{"formula": "orthorhombic Co3Ni3Si4", "sg": "Pmm2", "case": "substitutional Au on the Ni site (next to 2 Co, 3 Ni and 6 Si), 1 out of 12", "xc": "HSE12s", "density of states within about 0.4 eV of the Fermi level [states/eV per atom]": 0.230, "spin polarisation near the Fermi level [%]": -2.08, "net spin moment of the cell [μB]": 20.54, "largest spin moment on one atom [μB]": 2.045}
{"formula": "corundum-type Ti2O3", "sg": "R-3c", "xc": "LDA", "remark": "doubtful: the average over energy may be far from the value at the Fermi level itself, and can even change the other way", "density of states within about 0.4 eV of the Fermi level [states/eV per atom]": 0.561}
{"formula": "SrCa3Mg4", "sg": "P4/mmm", "case": "Zr substituting for Ca (site 1 of 3), 16.7% Zr", "xc": "GGA-PBEsol", "density of states within about 0.4 eV of the Fermi level [states/eV per atom]": 0.890}
{"formula": "Bi2Te3-type In2Te3", "sg": "R-3m", "case": "substitutional Hg on the In site, 1 out of 14", "xc": "r²SCAN+D3(BJ)", "density of states within about 0.4 eV of the Fermi level [states/eV per atom]": 0.354}
{"formula": "trigonal Au4AgCu2Sn5", "sg": "P3m1", "case": "neutral Au-site vacancy (site 2 of 4), 36-atom host supercell", "xc": "GGA-PBEsol", "density of states within about 0.4 eV of the Fermi level [states/eV per atom]": 0.389}
{"formula": "Heusler MnCo2Si", "sg": "Fm-3m", "observed": "ordered moment 3.57 μB (Heusler, for Mn)", "xc": "r²SCAN", "density of states within about 0.4 eV of the Fermi level [states/eV per atom]": 0.314, "spin polarisation near the Fermi level [%]": 64.47, "largest spin moment on one atom [μB]": 3.249}
{"formula": "L12 VCo3", "case": "substitutional Nb on the vanadium site, 1 out of 8", "xc": "mBEEF", "density of states within about 0.4 eV of the Fermi level [states/eV per atom]": 0.683}
{"formula": "cubic HfZrNi4", "sg": "F-43m", "xc": "MS-B86bl", "density of states within about 0.4 eV of the Fermi level [states/eV per atom]": 0.842}
{"formula": "cubic Sc4Si3", "sg": "I-43d", "case": "neutral B interstitial, 28-atom host supercell", "xc": "r²SCAN", "density of states within about 0.4 eV of the Fermi level [states/eV per atom]": 0.420}
{"formula": "hexagonal HfTi3C2", "sg": "P6_3/mmc", "xc": "r²SCAN+SOC", "density of states within about 0.4 eV of the Fermi level [states/eV per atom]": 0.588}
{"formula": "orthorhombic WTi2VO8", "sg": "Cmmm", "case": "neutral W on the Ti site, 24-atom host supercell", "xc": "HSE06", "remark": "not the ground state", "density of states within about 0.4 eV of the Fermi level [states/eV per atom]": 0.136, "spin polarisation near the Fermi level [%]": 70.00, "net spin moment of the cell [μB]": 6, "largest spin moment on one atom [μB]": 2.044}
{"formula": "cubic Tl2VF6", "sg": "Fm-3m", "xc": "GGA-PBEsol", "density of states within about 0.4 eV of the Fermi level [states/eV per atom]": 0.462, "spin polarisation near the Fermi level [%]": 99.74, "largest spin moment on one atom [μB]": 0.832}
{"formula": "tetragonal CaLa4Se5", "sg": "I4/m", "case": "neutral C interstitial, 30-atom host supercell", "xc": "r²SCAN+SOC", "density of states within about 0.4 eV of the Fermi level [states/eV per atom]": 0.416}
{"formula": "orthorhombic Ba5InSi2", "sg": "Fmmm", "case": "substitutional Al on the In site, 1 out of 4", "xc": "mBEEF", "density of states within about 0.4 eV of the Fermi level [states/eV per atom]": 0.800}
{"formula": "rhombohedral Ba2IrCu", "sg": "R3m", "xc": "r²SCAN", "density of states within about 0.4 eV of the Fermi level [states/eV per atom]": 0.647}
{"formula": "tetragonal MoPd2", "sg": "I4/mmm", "case": "neutral O interstitial, 27-atom host supercell", "xc": "optPBE-vdW", "density of states within about 0.4 eV of the Fermi level [states/eV per atom]": 0.784}